crystal	system	method	remark	result
bare NiAl(110)	ordered monolayer of the amine C12H27N (R-NH2 → RNH2*, R = dodecyl), 3.46 molecules per nm², 2 per cell	rev-vdW-DF2	this kind of calculation missed its lab check; such changes were mostly too negative	change in work function on coating -2.50 eV
clean AlN(10-10)	ordered monolayer of the phosphonic acid C6H7O3P (R-PO(OH)2 → RPO3H* + H*, R = phenyl, H* on a surface anion), 4.32 molecules per nm², 2 per cell	BEEF-vdW on rev-vdW-DF2 geometries	this kind of calculation missed its lab check; such changes were mostly too negative; protons moved, so the layer isn't quite the equation's product; the molecules pull a cation off the surface, and may etch it	change in work function on coating (the step in the vacuum level, with no band bending) -0.14 eV
bare wurtzite ZnO(10-10)	ordered monolayer of the phosphonic acid C11H25O4P (R-PO(OH)2 → RPO3H* + H*, R = 11-hydroxyundecyl, H* on a surface anion), 3.98 molecules per nm², 2 per cell	r2SCAN+rVV10 on rev-vdW-DF2 geometries	this kind of calculation missed its lab check; such changes were mostly too negative; a proton has passed between the heads, so the equation gives their average form	change in work function on coating (the step in the vacuum level, with no band bending) 0.88 eV
pristine (111) facet of Pt	ordered monolayer of the phosphonic acid C8H19O3P (R-PO(OH)2 → RPO3H* + ½ H2, R = octyl), 5 molecules per nm², 1 per cell	optB88-vdW on rev-vdW-DF2 geometries	this kind of calculation missed its lab check; such changes were mostly too negative; noisy by about 0.05 eV; includes a rearrangement of the surface	change in work function on coating -2.27 eV
clean rutile SnO2(110)	ordered monolayer of the amine C8H19N (R-NH2 → RNH2*, R = octyl), 3.11 molecules per nm², 2 per cell	r2SCAN+rVV10 on rev-vdW-DF2 geometries	this kind of calculation missed its lab check; sensitive to the slab's thickness; such changes were mostly too negative	change in work function on coating (the step in the vacuum level, with no band bending) -2.51 eV
bare ZrN(100)	ordered monolayer of the amine C12H27N (R-NH2 → RNH2*, R = dodecyl), 3.82 molecules per nm², 2 per cell	optB88-vdW on rev-vdW-DF2 geometries	this kind of calculation missed its lab check; such changes were mostly too negative; noisy by about 0.05 eV; its size may be too small, as electrons can leak through the layer	change in work function on coating -1.10 eV
pristine (111) facet of Pd	ordered monolayer of the phosphonic acid C12H27O3P (R-PO(OH)2 → RPO3H* + ½ H2, R = dodecyl), 4.36 molecules per nm², 2 per cell	r2SCAN+rVV10 on rev-vdW-DF2 geometries	this kind of calculation missed its lab check; r2SCAN+rVV10's magnetism here may be an artefact; such changes were mostly too negative; without spin, though the layer may be magnetic	change in work function on coating -1.49 eV
clean rutile TiO2(110)	ordered monolayer of the alcohol C12H26O (R-OH → RO* + H*, R = dodecyl, H* on a surface anion), 5.23 molecules per nm², 2 per cell	rev-vdW-DF2	this kind of calculation missed its lab check; sensitive to the slab's thickness; such changes were mostly too negative; not every molecule is bonded to the surface; protons moved, so the layer isn't quite the equation's product	change in work function on coating (the step in the vacuum level, with no band bending) -1.67 eV
bare Ta(110)	ordered monolayer of the phosphonic acid C8H19O3P (R-PO(OH)2 → RPO3* + H2, R = octyl), 4.35 molecules per nm², 1 per cell	r2SCAN+rVV10 on rev-vdW-DF2 geometries	this kind of calculation missed its lab check; such changes were mostly too negative	change in work function on coating -2.38 eV
bare TiN(100)	ordered monolayer of the phosphonic acid C6H6F9O3P (R-PO(OH)2 → RPO3H* + ½ H2, R = 1H,1H,2H,2H-perfluorohexyl), 3.74 molecules per nm², 2 per cell	BEEF-vdW on rev-vdW-DF2 geometries	this kind of calculation missed its lab check; such changes were mostly too negative	change in work function on coating 2.30 eV
clean β-Ga2O3(010)	ordered monolayer of the alcohol C12H26O (R-OH → RO* + H*, R = dodecyl, H* on a surface anion), 2.91 molecules per nm², 2 per cell	rev-vdW-DF2	this kind of calculation missed its lab check; such changes were mostly too negative	change in work function on coating (the step in the vacuum level, with no band bending) -1.36 eV
bare m-HfO2(-111) surface	ordered monolayer of the phosphonic acid C6H2F5O3P (R-PO(OH)2 → RPO3H* + H*, R = pentafluorophenyl, H* on a surface anion), 2.29 molecules per nm², 1 per cell	optB88-vdW on rev-vdW-DF2 geometries	this kind of calculation missed its lab check; such changes were mostly too negative; protons moved, so the layer isn't quite the equation's product	change in work function on coating (the step in the vacuum level, with no band bending) -0.06 eV
pristine (100) facet of Cu	ordered monolayer of the phosphonic acid C11H23O3P (R-PO(OH)2 → RPO3H* + ½ H2, R = undec-10-enyl), 5.26 molecules per nm², 2 per cell	optB88-vdW on rev-vdW-DF2 geometries	this kind of calculation missed its lab check; such changes were mostly too negative; noisy by about 0.05 eV; a proton has passed between the heads, so the equation gives their average form	change in work function on coating -0.51 eV
pristine (111) facet of Al	ordered monolayer of the carboxylic acid C13H23F3O2 (R-COOH → RCOO* + ½ H2, R = 12,12,12-trifluorododecyl), 4.15 molecules per nm², 2 per cell	r2SCAN+rVV10 on rev-vdW-DF2 geometries	this kind of calculation missed its lab check; such changes were mostly too negative; a thicker slab binds a little more weakly	change in work function on coating -0.40 eV
bare GaN(10-10)	ordered monolayer of the alcohol C4H10O (R-OH → RO* + H*, R = butyl, H* on a surface anion), 3.04 molecules per nm², 1 per cell	rev-vdW-DF2	this kind of calculation missed its lab check; such changes were mostly too negative	change in work function on coating (the step in the vacuum level, with no band bending) -0.36 eV
pristine (111) facet of Ni	ordered monolayer of the amine C6H7N (R-NH2 → RNH2*, R = phenyl), 3.85 molecules per nm², 2 per cell	optB88-vdW on rev-vdW-DF2 geometries	this kind of calculation missed its lab check; such changes were mostly too negative; noisy by about 0.05 eV	change in work function on coating -2.19 eV